First-principles data

bismuth arsenate in I41/a, tetragonal by DFT (r2SCAN) → static εr 33.2
LiNi2Al3 in P-3m1 by DFT-PBEsol → ρ(300 K) 8.3 micro-ohm cm
V6IrGa in Pm-3, cubic by phonons alone in r2SCAN, at 300 K → electronic mean free path ℓ at T = 300 K 2.2 nm
pyrite-type MgSe2 by r2SCAN+rVV10 → formation energy from the elements -1.00 eV/atom
silver indium telluride in I-42d, tetragonal by hybrid DFT (HSE06) → net magnetization 0.00 μB per atom
MgIr4Al3 in Cmmm, orthorhombic by DFT (r2SCAN) → formation energy from the elements -0.95 eV/atom
RbHgScTe3 in Cmcm, orthorhombic by DFT (r2SCAN) → formation energy from the elements -1.03 eV/atom
Pd5TlAs in P4/mmm, tetragonal by DFT (r2SCAN) → theoretical density 11.66 g/cm3, energy relative to competing phases -56 meV atom⁻¹, E_coh 4.01 eV/atom, Fermi-level density of states 0.15 per eV per atom